{"compound": "LiO₄Tc", "space_group": "Cmcm", "method": "r2SCAN meta-GGA", "net magnetic moment μ [μB per atom]": 0.00}
{"compound": "Cr2Al", "space_group": "P-3m1", "method": "r²SCAN+rVV10", "net magnetic moment μ [μB per atom]": 0.00}
{"compound": "Mg₂ScSi₂", "space_group": "P4₂/mnm", "method": "r2SCAN meta-GGA", "net magnetic moment μ [μB per atom]": 0.00}
{"compound": "BeHgTe₂", "space_group": "P4₂/m", "method": "r²SCAN+rVV10", "net magnetic moment μ [μB per atom]": 0.00}